First-principles data

Compound; Case; Functional; Remark; Initial-state chemical shift of the Zn 1s binding energy from its mean in the defect-free film [eV]; Zn 1s binding energy shift in the initial-state approximation, relative to the same atom without the defect [eV]
a-InGaZnO4 model prepared by cooling at 3 K/ps; "Zn atom (bonded to 4 O; 3.69 Å from the defect) at an O vacancy holding two H (charge +2; as one H on metal and a hydroxyl; the missing O was bonded to 2 In, 1 Ga and 1 Zn; nearest metals Ga at 1.9 Å, Zn at 2.1 Å, In at 2.3 Å, In at 2.5 Å and Zn at 3.3 Å)"; r²SCAN; "not checked against measurements; a learned potential made the glass; without the cell's charged background, about 0.2 eV higher per unit of positive charge; with the core hole its sign may differ"; 0.67; 0.19